Computed values

compound	space group	case	theory	Bi–S nearest-neighbour bond length for charge +1 [Å]	off-center displacement of Bi (charge state +1) [Å]	Bi–S nearest-neighbour bond length for charge 0 [Å]	off-center displacement of Bi (charge state 0) [Å]	Bi–S nearest-neighbour bond length for charge -1 [Å]	off-center displacement of Bi (charge state -1) [Å]
Zn4SeS3	P-43m	Bi on Zn's site, an ordered alloy	HSE06 hybrid DFT	2.67	0.13	2.66	0.63	2.69	0.74